First-principles data

Within PBEsol, the (110) surface plane of Ca3Ag2Zn in P4/mmm, #123 (d_slab = 10.2 Å) is found to have a work function φ of 2.94 eV.
The (001) surface plane of UB2C in Pmma, #51 (d_slab = 4.1 Å) was studied in SG4, where its work function φ equals 4.35 eV.